Calculated properties

- NiCuTl2Cl6 (I4/m, #87): r²SCAN+U volumetric mass density 5.26 g cm⁻³, energy above the lowest-energy combination of other phases 33 meV atom⁻¹
- Ra2CoPdO4 (I4/mmm): r²SCAN+U largest atomic magnetic moment 2.43 μB, volume magnetization μ0M 0.00 T, energy of the lowest non-ferromagnetic order relative to the ferromagnetic state -33 meV per magnetic atom
- Be2PtMn2 (Cmmm, #65): r²SCAN+rVV10 calculated bandgap 0.00 eV
- LiSbS2 (Pnma, #62): r²SCAN+D4 enthalpy of formation -0.79 eV/atom